aqueous reaction CH3COOH + Ga(OH)2(PH2)(H2O) → Ga(OH)2(OC(O)(CH3))(H2O) + PH3, 1 M in pure H2O, no dissociation, no explicit solvent waters by ωB97M-V/SMD//B3LYP-D4 (remark: checked against only a few measurements) → Gibbs free energy of reaction at 25 °C -33.5 kJ mol⁻¹, electronic energy change of the reaction -32.6 kJ mol⁻¹
reaction of Si(OH)3(OAs(OH)2) with H3PO4 in water to give Si(OH)3(OP(O)(OH)2) and As(OH)3, 1 M in pure H2O, no dissociation, no explicit solvent waters by LC-ωPBE-D3(BJ)/SMD//B3LYP-D4 (remark: checked against only a few measurements) → Gibbs free energy of reaction at 25 °C -1.2 kJ mol⁻¹
the aqueous reaction SiF(GeH3)3 + H2O → SiF(OH)(GeH3)2 + GeH4, undissociated molecules at 1 mol/L in pure water, no explicit solvent by r2SCAN-D4/SMD//B3LYP-D4 (remark: checked against only a few measurements) → Gibbs free energy of reaction at 25 °C -83.8 kJ mol⁻¹
transformation of H2O plus InCl2(NH2)(H2O) into NH3 plus InCl2(OH)(H2O) under aqueous conditions, 1 M in pure H2O, no dissociation, no explicit solvent waters by LC-ωPBE-D3(BJ)/SMD//B3LYP-D4 (remark: checked against only a few measurements) → Gibbs free energy of reaction at 25 °C 48.6 kJ mol⁻¹
the aqueous reaction HCl + SiH2(SiH3)2 → SiH2Cl(SiH3) + SiH4, undissociated molecules at 1 mol/L in pure water, no explicit solvent by r2SCAN-D4/SMD//B3LYP-D4 (remark: checked against only a few measurements) → Gibbs free energy of reaction at 25 °C -74.9 kJ mol⁻¹
transformation of H2O plus Ge(OH)3(NHGeH3) into GeH3(NH2) plus Ge(OH)4 under aqueous conditions, 1 M in pure H2O, no dissociation, no explicit solvent waters by r2SCAN-D4/SMD//B3LYP-D4 (remark: checked against only a few measurements) → Gibbs free energy of reaction at 25 °C -19.2 kJ mol⁻¹
transformation of CH3C(O)OOH plus GeH(OH)(SiH3)2 into CH3COOH plus GeH(OH)(SiH3)(OSiH3) under aqueous conditions, 1 M in pure H2O, no dissociation, no explicit solvent waters by LC-ωPBE-D3(BJ)/SMD//B3LYP-D4 (remark: checked against only a few measurements) → Gibbs free energy of reaction at 25 °C -445.3 kJ mol⁻¹
formation of Al(OH)2(ONH2)(H2O) and Al(OH)2(NH2)(H2O) from NH2OH and Al(OH)2(NHAl(OH)2(H2O))(H2O) in aqueous solution, 1 M in pure H2O, no dissociation, no explicit solvent waters by PBE0-D3(BJ)/SMD//B3LYP-D4 (remark: checked against only a few measurements) → Gibbs free energy of reaction at 25 °C -54.7 kJ mol⁻¹
transformation of H2O plus Si(OH)3(SnH3) into Si(OH)4 plus SnH4 under aqueous conditions, 1 M in pure H2O, no dissociation, no explicit solvent waters by PBE0-D3(BJ)/SMD//B3LYP-D4 (remark: checked against only a few measurements) → Gibbs free energy of reaction at 25 °C -91.9 kJ mol⁻¹
transformation of H2O2 plus GeH4 into H2O plus GeH3(OH) under aqueous conditions, 1 M in pure H2O, no dissociation, no explicit solvent waters by DLPNO-CCSD(T)/CBS//B3LYP-D4 plus ωB97M-V/SMD solvation (remark: checked against only a few measurements) → Gibbs free energy of reaction at 25 °C -365.7 kJ mol⁻¹
aqueous reaction SiF3(OSiF3) + H2O → SiF3(OH) + SiF3(OH), 1 M in pure H2O, no dissociation, no explicit solvent waters by r2SCAN-D4/SMD//B3LYP-D4 (remark: checked against only a few measurements) → Gibbs free energy of reaction at 25 °C -14.8 kJ mol⁻¹
transformation of HF plus SiF(OH)2(CH2SiH3) into SiH3(CH3) plus SiF2(OH)2 under aqueous conditions, 1 M in pure H2O, no dissociation, no explicit solvent waters by r2SCAN-D4/SMD//B3LYP-D4 (remark: checked against only a few measurements; the continuum hydrates HF too weakly) → Gibbs free energy of reaction at 25 °C -127.0 kJ mol⁻¹
formation of InF2(OH)(H2O) and In(OH)3(H2O) from H2O and In(OH)2(OInF2(H2O))(H2O) in aqueous solution, 1 M in pure H2O, no dissociation, no explicit solvent waters by LC-ωPBE-D3(BJ)/SMD//B3LYP-D4 (remark: checked against only a few measurements) → Gibbs free energy of reaction at 25 °C 44.7 kJ mol⁻¹
the aqueous reaction S(O)2(OH)(OOH) + Si(OH)(SiH3)3 → H2SO4 + Si(OH)(SiH3)2(OSiH3), undissociated molecules at 1 mol/L in pure water, no explicit solvent by ωB97M-V/C-PCM//B3LYP-D4 (remark: checked against only a few measurements) → Gibbs free energy of reaction at 25 °C -540.7 kJ mol⁻¹
transformation of SiF3(NHSiH3) plus NH2OH into SiF3(ONH2) plus SiH3(NH2) under aqueous conditions, 1 M in pure H2O, no dissociation, no explicit solvent waters by PBE0-D3(BJ)/SMD//B3LYP-D4 (remark: checked against only a few measurements) → Gibbs free energy of reaction at 25 °C -8.4 kJ mol⁻¹
aqueous-phase reaction between SiF3(NHSiH3) and H3PO4 giving SiF3(OP(O)(OH)2) and SiH3(NH2), 1 M in pure H2O, no dissociation, no explicit solvent waters by DLPNO-CCSD(T)/CBS//B3LYP-D4 plus ωB97M-V/SMD solvation (remark: checked against only a few measurements) → Gibbs free energy of reaction at 25 °C -8.1 kJ mol⁻¹